With r2SCAN+D3(BJ)-ATM, we obtain for CCl3F3Ge (space group C2/m) (remark: doubtful) a CBM effective mass of 2.39 m₀.

With optB88-vdW, we obtain for BiNa2O4Y (space group #10) a CBM effective mass of 0.45 m₀.

Calculations on BiBr6Cs2In (space group #225) ((001) in-plane biaxial strain of -2%) with r2SCAN yield a CBM effective mass of 0.12 m₀.

With r2SCAN, we obtain for AgCa2Cl6Li (space group #146) (+2% biaxial (0001) strain at constant perpendicular cell length) a CBM effective mass of 0.53 m₀.

With r2SCAN+D3(BJ), we obtain for C8H20AuF6N4P (space group C2/m) (at 1 GPa) (remark: doubtful) a CBM effective mass of 1.76 m₀.

Calculations on C6H10INO2 (space group #2) (at p = 8 GPa) with HSE06+D3(BJ) (remark: doubtful) yield a CBM effective mass of 3.78 m₀.

Calculations on PbNi2F6 (space group P-31m) with r2SCAN (remark: doubtful) yield a CBM effective mass of 2.33 m₀.

Calculations on Al2As2GaP (space group #44) ([100], [001] shear strain component = +4.5%) with r2SCAN+D4 (remark: doubtful: the differences between the cells may be largely numerical noise or rounding) yield a CBM effective mass of 0.33 m₀.

Calculations on InO4Ta (space group #63) (-2.4% biaxial (001) strain at constant perpendicular cell length) with r2SCAN yield a CBM effective mass of 0.56 m₀.

With r2SCAN, we obtain for rhodochrosite (MnCO3) (space group R-3c) (-2% uniaxial strain along [0001]) a CBM effective mass of 1.31 m₀.

With HSE06, we obtain for MnNa2O4Rb (space group #82) (in the unit cell of RbNa2ReO4) a CBM effective mass of 1.86 m₀.

With HSE03, we obtain for Ag2CdS3SiTe (space group #8) a CBM effective mass of 0.19 m₀.